{"compound": "NiCo7", "space_group": "Fm-3m", "method": "r2SCAN meta-GGA", "mean Co Bader volume [Å^3]": 10.7, "mean Ni Bader volume [Å^3]": 11.0}
{"compound": "Sn2NiCa", "space_group": "Cmcm", "method": "r2SCAN meta-GGA", "mean Ca Bader volume [Å^3]": 14.4, "mean Ni Bader volume [Å^3]": 17.3, "mean Sn Bader volume [Å^3]": 27.5}
{"compound": "KAuPaTe4", "space_group": "P21/m", "method": "r2SCAN+rVV10", "mean K Bader volume [Å^3]": 22.1, "mean Au Bader volume [Å^3]": 25.3, "mean Pa Bader volume [Å^3]": 22.0, "mean Te Bader volume [Å^3]": 37.2}
{"compound": "Pd6B", "space_group": "Fddd", "method": "r2SCAN meta-GGA", "mean Pd Bader volume [Å^3]": 15.5, "mean B Bader volume [Å^3]": 5.3}